PET-OMat-S (machine-learned potential) predicts that Ca4GeN4 [P21/c] (+3% biaxial strain in the (010) plane) has an average volume per atom of 16.5 Å^3/atom.